DFT results

Within HSE, an N vacancy with added O near the interface of Al2O3 on GaN(0001) (at a depth of 1.5 Å in GaN, measured from interface 1 between its Ga face (0001) and Al2O3) (remark: one site in one model; not checked against measurements) is found to have a detachment energy of oxygen as a free atom, with the charge state staying at 0 of 6.94 eV and a detachment energy of oxygen as a free atom, with the charge state staying at -1 of 6.82 eV.
An N atom (bonded to 6 Ti at 2.14 to 2.19 Å; 3.5 Å into the electrode from the electrode's outer plane that the polarization points towards) in a stack of orthorhombic Hf0.5Zr0.5O2 slab between the (111) surfaces of two TiN electrodes, with a further 5.6 O atoms per square nanometre was studied in PBEsol ΔSCF on r2SCAN geometries (remark: atoms' shifts narrowly missed their lab check; one small model of the interface; the oxide has a head-to-head domain wall), where its N 1s CEBE (zero at E_F, scale calibrated to one measured line) equals 397.25 eV, its N 1s BE shift vs. the electrode-interior average equals 0.01 eV, its initial-state N 1s CLS (vs. electrode interior average) equals 0.01 eV and its final-state term of ΔE_B(N 1s) relative to the mean E_B in the electrode interior equals 0.00 eV.
Within r2SCAN-D4/SMD//B3LYP-D4 with no outer waters, the aqueous conversion of [MoO2(H3SiO4)(OH)(H2O)2] (distorted octahedral, singlet, ligand bound by 1 O, protonated at O ×3) to [MoO2(H3SiO4)(OH)(H2O)] (trigonal bipyramidal, singlet, ligand bound by 1 O, protonated at O ×3) (balanced by liquid water; ligand, in any protonation state: silicate) (remark: not checked against measurements) is found to have a Gibbs energy change under standard-state conditions at 25 °C of -1.8 kJ/mol.
An In atom (neighbours O at 2.03, 2.11, 2.15 and 2.27 Å; H at 1.83 Å; nearest metal Ga at 3.04 Å; 1.83 Å from the defect) at interstitial H (charge -1; as H on metal; nearest metals In at 1.8 Å, In at 2.0 Å, Ga at 2.4 Å, In at 2.9 Å and In at 3.5 Å) in non-crystalline In-Ga oxide of metal composition In:Ga = 3:1 was studied in r2SCAN ΔSCF (remark: not checked against measurements; a learned potential made the glass; usually not the lowest form at this charge; includes a lasting rearrangement of the glass; without the cell's charged background, about 0.2 eV higher per unit of positive charge), where its In 3d core-level binding energy shift relative to the In average in the defect-free film equals 0.12 eV.
Within HSE, a vacancy of Pd in free-standing monolayer PdSe2 (pentagonal) (remark: a hybrid suits the metal reservoir poorly; not checked against measurements) is found to have a formation energy for charge state q = 0, with μ_Pd from face-centered cubic Pd of 2.98 eV, a neutral defect formation energy (Se-rich) of 1.67 eV and a neutral defect formation energy (Pd-rich) of 2.98 eV.
Within ωB97X-D3(BJ), gaseous VOCl3⁺ (doublet, cation of: trichlorooxovanadium) is found to have a d(V–O) of 1.515 angstrom, a shortest central atom–ligand distance d(V–Cl) of 2.070 angstrom, a longest V(center)–Cl(ligand) distance of 2.196 angstrom, a narrowest Cl–V–Cl angle of 76 deg, a largest Cl–V–Cl bond angle of 121 deg and a smallest Cl–V–O valence angle of 111 deg.
CO2 adsorbed on tetragonal MoSi2(110) with mixed Mo/Si termination was studied in optB88-vdW//rev-vdW-DF2 (remark: the same calculation in rev-vdW-DF2 missed its lab check), where its adsorption energy, with more negative values meaning stronger binding equals -0.94 eV and its formation energy E_f with respect to gaseous H2O, CH4 and H2 equals 0.93 eV.
Within GGA-PBEsol, Cl on Rh's site in Rh2Si in Pnma (the 4c Rh site whose nearest neighbor is Si at 2.47 Å) (remark: not checked against measurements) is found to have a ΔE_f relative to the most stable Cl site (Rh-rich limit set by E_f = 0 for a native defect) of 2.19 eV, a ΔE_f relative to the most stable Cl site (Si-rich limit set by E_f = 0 for a native defect) of 0.00 eV and a relative formation energy of Cl (most stable site = 0) at chemical potentials midway between the two limits of 0.12 eV.
Within optB88-vdW//r2SCAN+rVV10, the reaction Ru(tmm)(CO)3 → Ru(tmm)(CO)2* + CO (Ru(tmm)(CO)3 = tricarbonyl(trimethylenemethane)ruthenium) at a full inhibitor layer of ethanol (bound by EtOH + OH* → C2H5O* + H2O; 5.4 per nm²) on a-Al2O3 with a surface OH coverage of 7.2 per nm² (1.11 nm² periodic slab model) (remark: not checked against measurements; from a constrained structure, not a true saddle; one patch of a glass that a learned potential made; the slab has a lower form) is found to have a TS energy relative to separated reactants of 4.28 eV, a barrier height measured from the adsorbed state of 5.03 eV and a shift of the transition-state energy by the inhibitor, inhibited less uninhibited surface, each at its best site of 3.71 eV.
N2 on the bare CoSi2(111) surface, terminated by a complete Si-Co-Si trilayer (intact molecule, surface coverage 0.91 nm^-2) was studied in RPBE (remark: not checked against measurements), where its E_ad (negative values indicate attraction to the surface) equals 0.04 eV.
The reaction Hf(NMe2)4 → C8H23HfN4* + H* (by C-H scission; Hf(NMe2)4 = tetrakis(dimethylamido)hafnium) at a full inhibitor layer of acetic acid (bound by AcOH → C2H3O2* + ½ H2; 6.8 per nm²), less one molecule per cell, on bare Co(0001) (1.47 nm² cell, gas at 10 Pa) was studied in transition-state theory on r2SCAN+rVV10 (remark: not checked against measurements; a product has no bond to the surface, and might desorb; an unconfirmed saddle; assumes that the H is carried off; with estimated vibrations), where its log10(r_net / s⁻¹) per site at 150 °C, competing reactions neglected equals -14.8, its log10(r_net / s⁻¹) per site at 250 °C, competing reactions neglected equals -13.0 and its log10(r_net / s⁻¹) per site at 350 °C, competing reactions neglected equals -11.8.
Within DD-PBE0, interstitial H in amorphous In-Ga-Zn oxide (In:Ga:Zn = 1:1:4) (156-atom sample no. 4, Fermi level at the conduction band minimum, against ½H2) (remark: a learned potential made the glass; not checked against measurements) is found to have a formation energy at the most stable site in charge state +1 of -0.49 eV and a ΔE_f(q = -1) at the lowest-energy site, with q = -1 limited to the hydride of -0.25 eV.